First-principles data

| compound | case | method | remark | result |
|---|---|---|---|---|
| otherwise clean Si(001)-2×1 | reaction PH2* → PH* + H* (decomposition of an adsorbed fragment; the group's H moves to a surface Si atom that is two bonds from its site, and its P atom bonds to a surface Si atom that is two bonds from its site) at the two atoms of one dimer (Si-PH2 and Si-H), 2.36 nm² cell | transition-state theory on HSE06-D3(BJ)//r2SCAN+rVV10 | r2SCAN+rVV10 missed its lab check on barriers; a bare dimer is flat rather than buckled in some state; a spin crossing wasn't calculated | log10 of the rate constant of crossing the barrier in s⁻¹ (400 °C) 4.7; log10 of the rate constant of crossing the barrier in s⁻¹ (600 °C) 6.5; log10 of the rate constant of crossing the barrier in s⁻¹ (800 °C) 7.7; log10 of the rate constant of crossing the barrier in s⁻¹ (1000 °C) 8.5 |
| a-SiO2 surface, OH coverage 4.1 nm⁻² | reaction O-H* + SiMe3(OMe) → O-SiMe2(OMe)* + CH4 (first ligand exchange), A = 1.45 nm² per surface cell | transition-state theory on ωB97M-V//r2SCAN+rVV10 with a CCSD(T) cluster correction | r2SCAN+rVV10 missed its lab check on barriers; a higher saddle may lie on the way; one patch of a glass that a learned potential made; the reference surface relaxed to a lower form | log10 of the rate constant of crossing the barrier in s⁻¹ (from the adsorbed state, 100 °C) -15.2; log10 of the rate constant of crossing the barrier in s⁻¹ (from the adsorbed state, 200 °C) -9.5; log10 of the rate constant of crossing the barrier in s⁻¹ (from the adsorbed state, 300 °C) -5.7; log10 of the rate constant of crossing the barrier in s⁻¹ (from the adsorbed state, 400 °C) -3.1 |
| otherwise H-passivated Si(110) surface | reaction SiH2Cl2(g) → SiH2Cl* + Cl* (dissociative adsorption) at two bonded surface atoms (bare Ge and bare Ge), A = 1.25 nm² per surface cell | transition-state theory on r2SCAN+rVV10 | this method missed its lab check on barriers | log10 of the rate constant of crossing the barrier in s⁻¹ (from the adsorbed state, 800 °C) 9.9; log10 of the rate constant of crossing the barrier in s⁻¹ (from the adsorbed state, 1000 °C) 10.2 |